First-principles data

Crystal & Space group & Theory & Result & measured \\
\hline
Sr$_2$Ta$_2$O$_7$ & Cmc2$_1$ & DFT-HSE06 & calculated VBM–CBM gap 4.6 eV & Sr2Ta2O7 (Cmcm): band gap 4.6 eV (powder) \\
PbWTe$_3$ & Pnma & r2SCAN+rVV10 & formation energy from the elements -0.1 eV/atom & - \\